1. NbCoPt2 (P4/mmm): DFT (r2SCAN) orbital-resolved DOS at E_F for Nb 4d (eV⁻¹ per Nb atom) 0.86, orbital-resolved DOS at E_F for Co 3d (eV⁻¹ per Co atom) 0.46, orbital-resolved DOS at E_F for Pt 5d (eV⁻¹ per Pt atom) 0.24
2. SnNi2Hf2 (P4_2/mnm): DFT (r2SCAN) orbital-resolved DOS at E_F for Hf 5d (eV⁻¹ per Hf atom) 0.57, orbital-resolved DOS at E_F for Ni 3d (eV⁻¹ per Ni atom) 0.27, orbital-resolved DOS at E_F for Sn 5s (eV⁻¹ per Sn atom) 0.015, orbital-resolved DOS at E_F for Sn 5p (eV⁻¹ per Sn atom) 0.17
3. SnGaAg2Te4 (Fmm2): r2SCAN+rVV10 orbital-resolved DOS at E_F for Ag 4d (eV⁻¹ per Ag atom) 0.043, orbital-resolved DOS at E_F for Ga 4s (eV⁻¹ per Ga atom) 0.020, orbital-resolved DOS at E_F for Ga 4p (eV⁻¹ per Ga atom) 0.091, orbital-resolved DOS at E_F for Sn 5s (eV⁻¹ per Sn atom) 0.33, orbital-resolved DOS at E_F for Sn 5p (eV⁻¹ per Sn atom) 0.12, orbital-resolved DOS at E_F for Te 5s (eV⁻¹ per Te atom) 0.015
4. CuPt5Rh4 (P4/mmm): DFT (r2SCAN) orbital-resolved DOS at E_F for Rh 4d (eV⁻¹ per Rh atom) 1.52, orbital-resolved DOS at E_F for Pt 5d (eV⁻¹ per Pt atom) 0.95, orbital-resolved DOS at E_F for Cu 3d (eV⁻¹ per Cu atom) 0.29
5. Ga3Au6La2 (R-3c): DFT (r2SCAN) orbital-resolved DOS at E_F for La 5d (eV⁻¹ per La atom) 1.14, orbital-resolved DOS at E_F for La 4f (eV⁻¹ per La atom) 0.12, orbital-resolved DOS at E_F for Au 5d (eV⁻¹ per Au atom) 0.081, orbital-resolved DOS at E_F for Ga 4s (eV⁻¹ per Ga atom) 0.083, orbital-resolved DOS at E_F for Ga 4p (eV⁻¹ per Ga atom) 0.40
6. IrHfBa2O6 (R-3m): DFT (r2SCAN) orbital-resolved DOS at E_F for Ba 5d (eV⁻¹ per Ba atom) 0.047, orbital-resolved DOS at E_F for Hf 5d (eV⁻¹ per Hf atom) 0.056, orbital-resolved DOS at E_F for Ir 5d (eV⁻¹ per Ir atom) 1.98, orbital-resolved DOS at E_F for O 2p (eV⁻¹ per O atom) 0.21
7. Sn2IrSr (P2_1/m): DFT (r2SCAN) orbital-resolved DOS at E_F for Sr 4d (eV⁻¹ per Sr atom) 0.42, orbital-resolved DOS at E_F for Ir 5d (eV⁻¹ per Ir atom) 0.50, orbital-resolved DOS at E_F for Sn 5s (eV⁻¹ per Sn atom) 0.040, orbital-resolved DOS at E_F for Sn 5p (eV⁻¹ per Sn atom) 0.41
8. InCo2Mg6 (Immm): DFT (r2SCAN) orbital-resolved DOS at E_F for Co 3d (eV⁻¹ per Co atom) 0.68, orbital-resolved DOS at E_F for In 5s (eV⁻¹ per In atom) 0.045, orbital-resolved DOS at E_F for In 5p (eV⁻¹ per In atom) 0.59
9. TiTeSe (P2/m): r2SCAN+rVV10 orbital-resolved DOS at E_F for Ti 3d (eV⁻¹ per Ti atom) 0.62, orbital-resolved DOS at E_F for Te 5s (eV⁻¹ per Te atom) 0.006, orbital-resolved DOS at E_F for Te 5p (eV⁻¹ per Te atom) 0.14, orbital-resolved DOS at E_F for Se 4p (eV⁻¹ per Se atom) 0.092
10. Ga2Au4AgLa (R-3m): DFT (r2SCAN) orbital-resolved DOS at E_F for La 5d (eV⁻¹ per La atom) 0.46, orbital-resolved DOS at E_F for La 4f (eV⁻¹ per La atom) 0.077, orbital-resolved DOS at E_F for Ag 4d (eV⁻¹ per Ag atom) 0.038, orbital-resolved DOS at E_F for Au 5d (eV⁻¹ per Au atom) 0.075, orbital-resolved DOS at E_F for Ga 4s (eV⁻¹ per Ga atom) 0.095, orbital-resolved DOS at E_F for Ga 4p (eV⁻¹ per Ga atom) 0.45
11. FeCo3Se4 (Cm): DFT (r2SCAN) orbital-resolved DOS at E_F for Co 3d (eV⁻¹ per Co atom) 0.18, orbital-resolved DOS at E_F for Fe 3d (eV⁻¹ per Fe atom) 0.020, orbital-resolved DOS at E_F for Se 4p (eV⁻¹ per Se atom) 0.029
12. RuMnGe4 (I4/mcm): DFT (r2SCAN) orbital-resolved DOS at E_F for Mn 3d (eV⁻¹ per Mn atom) 0.084, orbital-resolved DOS at E_F for Ru 4d (eV⁻¹ per Ru atom) 0.088, orbital-resolved DOS at E_F for Ge 4s (eV⁻¹ per Ge atom) 0.020, orbital-resolved DOS at E_F for Ge 4p (eV⁻¹ per Ge atom) 0.058